{"compound": "Ti₅TaO₃", "space_group": "P31m", "system": "(21-31) face", "method": "r²SCAN", "γ_surf [J/m^2]": 2.08}
{"compound": "Sr₂NbO₄", "space_group": "Cmce", "method": "r²SCAN", "compression modulus [GPa]": 140}
{"compound": "Zr₂Ni₃Si₅", "space_group": "Ibam", "method": "r²SCAN", "ρ [g/cm3]": 6.02, "energy above the lowest-energy combination of other phases [meV atom⁻¹]": 53, "atomisation energy per atom [eV per atom]": 5.55, "density of states at the Fermi energy [per eV per atom]": 0.23}
{"compound": "Cs2AgYCl6", "space_group": "Fm-3m", "method": "r2SCAN+rVV10", "formation energy from the elements [eV per atom]": -2.23}